Within rev-vdW-DF2, a neutral vacancy on the zirconium sublattice in ZrTaNb2 (space group P4/mmm) (32-site supercell, all Δμ = 0 relative to the elemental phases) (remark: doubtful: it includes the strain energy of another functional's geometry) is found to have a formation enthalpy of 2.73 eV.
A neutral native ruthenium interstitial in K2RuF2Cl4 (space group C2/m) (36-site supercell, all Δμ = 0 relative to the elemental phases) was studied in r2SCAN+rVV10 (remark: doubtful: it includes the strain energy of another functional's geometry), where its formation enthalpy equals 2.36 eV.